First-principles data

compound; space group; case; functional; remark; result
TaW6Ru; P4/mmm; -; SevenNet-0 (machine-learned potential); -; K_0 296 GPa
RbKCdO2; I4mm; -; MACE-MPA-0+D3(BJ) (machine-learned potential); -; volume 23.4 Å³/atom
hexagonal Lu; P6_3/mmc; -; DFT (LDA); -; mean density of states in a window of roughly ±0.4 eV centred on E_F 1.417 states/eV per atom
tetragonal Ga4 In1 Ir1 La1; P4/mmm; -; SevenNet-l3i5 (machine-learned potential); -; "G_VRH 29.42 GPa; Hill Young's modulus E_H 78.85 GPa; C11 138.6 GPa; C12 49.37 GPa; C13 61.90 GPa; C33 116.7 GPa"
trigonal Cr1 Mo2 N4 Ru1; P3m1; P3m1 order with 9% unlike pairs; DFT-HSE06; -; mean density of states in a window of roughly ±0.4 eV centred on E_F 0.453 states/eV per atom
orthorhombic Mo2 Ni1 Rh1; Pmmn; -; DFT-PBEsol; -; "mean density of states in a window of roughly ±0.2 eV centred on E_F 0.667 states/eV per atom; G_VRH 128.1 GPa; Hill Young's modulus E_H 333.5 GPa; ν_VRH 0.302; v_L (polycrystal) 6.443 km s⁻¹; transverse sound velocity v_t of the polycrystalline aggregate 3.434 km s⁻¹"
monoclinic Br2 Nb1 Se1; C2; -; rev-vdW-DF2; doubtful; effective mass of electrons 1.15 m_0
hexagonal C1 Nb2 V1; P6_3/mmc; -; r²SCAN-L; -; net spin moment 0.44 μ_B/atom